gas-phase dissociative electron attachment e⁻ + SiCl2(OMe2) → SiCl(OMe2) + Cl⁻; B2GP-PLYP-D3(BJ)//ωB97X-D3(BJ) (remark: not checked against measurements); 0 K thermochemical threshold energy: 0.87 eV
gas-phase DEA reaction OCH$_2$CF$_3$ + e⁻ → CF$_3$CH$_2$⁻ + O, parent molecule: 2,2,2-trifluoroethoxyl radical; PBE0-D3(BJ)//ωB97X-D3(BJ) (remark: not checked against measurements); 0 K thermochemical threshold energy: 2.60 eV
dissociative ionization of gas-phase AlH(OSiH$_3$) by electron impact to give Al(OSiH$_3$)⁺ + H + 2e⁻; B2GP-PLYP-D3(BJ)//ωB97X-D3(BJ) (remark: not checked against measurements); 0 K thermochemical threshold energy: 10.19 eV
dissociative electron attachment to gas-phase SiCl(SH) producing SiCl⁻ and SH; CCSD(T)//ωB97X-D3(BJ) (remark: not checked against measurements); 0 K thermochemical threshold energy: 2.39 eV